DFT results

crystal	system	functional	remark	core-level Cu 2p3/2 binding energy (from the Fermi level, calibrated to one measured line) [eV]	core-level Cu 2p3/2 binding-energy shift (relative to the substrate's own line) [eV]
bare Cu(100)	surface Cu atom (bonded to 8 Cu, and to Cl and Mo of the adsorbate; level with the adsorbate-free surface's top heavy atom) beside intact adsorbed MoO2Cl2, coverage 0.99 per nm²	RPBE ΔSCF on r2SCAN+rVV10 geometries	its lab check passed, but had no case like this; at best metastable, as a reacted form is lower	932.75	-0.06